{"formula": "Li3 N1 Na1", "sg": "P-3m1", "xc": "r2SCAN+rVV10", "computed band gap [eV]": 0.00}
{"formula": "H5 Li1 Pd1 Sr2", "sg": "Pmmm", "xc": "r2SCAN", "net magnetic moment [μB/atom]": 0.00}
{"formula": "Al4 Cu1", "sg": "P4/mcc", "xc": "isotropic Eliashberg theory in PBEsol", "superconducting temperature by isotropic Eliashberg theory [K]": 3.0}
{"formula": "AgAuO2", "sg": "P21/c", "case": "temperature: 300", "xc": "PET-MAD, anharmonic (SCPH), static frequency at 300 K, on a structure that the potential relaxed and DFT didn't", "static frequency of the lowest optical mode at Γ at 300 K by SCPH in a learned potential [cm⁻¹]": 36}